First-principles data

Within r²SCAN, Al2ZrO5 [C2/c] is found to have a V/N of 10.2 Å³ per atom.
Within r²SCAN+U, MgMn$_{3}$O$_{4}$ [P6$_{3}$mc] is found to have a V/N of 12.9 Å³ per atom.
Within r²SCAN, Nb$_{2}$MoO$_{6}$ [Pbcn] is found to have a V/N of 11.4 Å³ per atom.
NaLiMgTe$_{2}$ [P3m1] was studied in r²SCAN+rVV10, where its V/N equals 27.7 Å³ per atom.